First-principles data

* Sc3InO [Pm-3m]: PBEsol net magnetization 0.00 μ_B/atom
* tetragonal Ba$_{2}$Bi$_{3}$Li [I4mm, #107]: r2SCAN+rVV10 net magnetization 0.00 μ_B/atom
* CaSb2Se2S2 [R-3m]: r2SCAN+rVV10 net magnetization 0.00 μ_B/atom
* rhombohedral I$_{6}$PbTe [R3, #146]: rev-vdW-DF2 net magnetization 0.00 μ_B/atom
* rhombohedral Br$_{6}$Ge$_{2}$Ra [R3, #146]: r2SCAN+rVV10 net magnetization 0.00 μ_B/atom
* monoclinic CrPSi [C2/m, #12]: r2SCAN net magnetization 0.00 μ_B/atom
* tetragonal BaLi$_{2}$SiTe$_{4}$ [I$\bar{4}$2m, #121]: r2SCAN net magnetization 0.00 μ_B/atom
* La4O5Te [P-3m1]: HSE06 net magnetization 0.00 μ_B/atom
* rhombohedral HfNaTe$_{3}$Zr [R3m, #160]: PBEsol net magnetization 0.00 μ_B/atom
* cubic GaNbRhTc [F$\bar{4}$3m, #216]: r2SCAN net magnetization 0.00 μ_B/atom
* TlPbSeBr [P4/mmm]: optB86b-vdW net magnetization 0.00 μ_B/atom
* orthorhombic La$_{2}$RhSn$_{4}$ [Amm2, #38]: r2SCAN+rVV10 net magnetization 0.00 μ_B/atom
* tetragonal BaMgSn$_{2}$Zn [P4/nmm, #129]: r2SCAN+rVV10 net magnetization 0.00 μ_B/atom
* hexagonal Pt$_{2}$Si$_{3}$ [P6$_{3}$/mmc, #194]: r2SCAN net magnetization 0.00 μ_B/atom
* hexagonal PtRa [P6$_{3}$/mmc, #194]: r2SCAN net magnetization 0.00 μ_B/atom
* orthorhombic LuNiSi [Pnma, #62]: r2SCAN net magnetization 0.00 μ_B/atom
* NaGaSi2N4 [I-4]: r2SCAN+rVV10 net magnetization 0.00 μ_B/atom
* monoclinic Ba$_{2}$H$_{3}$N$_{3}$Sr$_{4}$ [C2/m, #12]: r2SCAN+rVV10 net magnetization 0.00 μ_B/atom
* trigonal BrCd$_{2}$Cl$_{5}$Sr [P3m1, #156]: r2SCAN+D3 net magnetization 0.00 μ_B/atom
* tetragonal BaK$_{2}$SnTe$_{4}$ [I$\bar{4}$2m, #121]: r2SCAN+rVV10 net magnetization 0.00 μ_B/atom
* monoclinic HKS [P2$_{1}$/m, #11]: r2SCAN+rVV10 net magnetization 0.00 μ_B/atom
* CaCu2Si [P63/mmc]: PBEsol net magnetization 0.00 μ_B/atom
* LiRaBr3 [I4/mcm]: r2SCAN+rVV10 net magnetization 0.00 μ_B/atom
* LiLaBiSb [Cmcm]: r2SCAN+rVV10 net magnetization 0.00 μ_B/atom
* hexagonal SSeW [P$\bar{6}$m2, #187]: optB86b-vdW net magnetization 0.00 μ_B/atom
* RbNaNiF6 [F-43m]: r2SCAN+U net magnetization 0.00 μ_B/atom
* rhombohedral Bi$_{2}$Sb$_{2}$Se$_{3}$ [R$\bar{3}$m, #166]: r2SCAN net magnetization 0.00 μ_B/atom
* rhombohedral As$_{2}$I$_{2}$SnTe$_{3}$ [R$\bar{3}$m, #166]: r2SCAN+rVV10 net magnetization 0.00 μ_B/atom
* Zr3Al2C4 [R-3m]: r2SCAN+rVV10 net magnetization 0.00 μ_B/atom
* ilmenite CdO$_{3}$Sn: HSE06 net magnetization 0.00 μ_B/atom
* trigonal CsF$_{3}$Hf$_{2}$Se$_{3}$ [P$\bar{3}$, #147]: r2SCAN+rVV10 net magnetization 0.00 μ_B/atom
* hexagonal I$_{3}$Sb [P6$_{3}$/mmc, #194]: r2SCAN+D4 net magnetization 0.00 μ_B/atom